Within r²SCAN, the (10-10) surface of Sr3HfV2O9 in P-3m1 is found to have a specific surface energy of 0.92 J m-2.
The (102) surface of CaRhIr in P4122 was studied in r²SCAN, where its specific surface energy equals 1.77 J m-2.
Within r2SCAN+rVV10, the (001) surface of ZrTiO4 in Pc is found to have a specific surface energy of 1.44 J m-2.
Within r²SCAN, the Ru$_3$OsSi$_4$(0001) surface in R3, rhombohedral (remark: may be polar) is found to have a specific surface energy of 2.56 J m-2.
The (001) surface of ZrAu3 in Pmmn was studied in r2SCAN+rVV10, where its specific surface energy equals 1.67 J m-2.
the ordered Cd$_{0.5}$Zn$_{0.5}$GeAs$_2$(1 0 1) surface in I$\bar{4}$, tetragonal was studied in r²SCAN, where its specific surface energy equals 0.63 J m-2.
the beta-Li$_2$BeSiO$_4$(0 1 0) surface was studied in r²SCAN, where its specific surface energy equals 0.85 J m-2.
Within r2SCAN+rVV10, the KTlGa$_2$Te$_3$(1 3 1) surface in P2/m, monoclinic is found to have a specific surface energy of 0.31 J m-2.
the YZrPd$_6$(1 1 1) surface in P4/mmm, tetragonal was studied in r²SCAN, where its specific surface energy equals 1.86 J m-2.
Within r²SCAN, the Zr$_3$ON(11$\bar{2}$3) surface in R$\bar{3}$, rhombohedral is found to have a specific surface energy of 1.76 J m-2.
the Pb$_4$Sn$_2$TaAsO$_{13}$(1 1 0) surface in C2, monoclinic was studied in r²SCAN (remark: may be polar), where its specific surface energy equals 0.97 J m-2.
Within r2SCAN+rVV10, the (210) surface of Cs2RbBiTe3 in Pnma is found to have a specific surface energy of 0.25 J m-2.
Within r2SCAN+rVV10, the CaSnTe$_2$(0 0 1) surface in C2/m, monoclinic is found to have a specific surface energy of 0.44 J m-2.
the UB$_{12}$(1 1 1) surface in Fm$\bar{3}$m, cubic was studied in r²SCAN, where its specific surface energy equals 3.18 J m-2.
The (100) surface of Ag3SnGe3SiP6 in Cm was studied in r2SCAN+rVV10 (remark: may be polar), where its specific surface energy equals 1.09 J m-2.
the Nb$_2$FeOsSb$_2$(2 0 1) surface in P$\bar{4}$m2, tetragonal (ISPIN = 1) was studied in r²SCAN (remark: may be polar), where its specific surface energy equals 2.14 J m-2.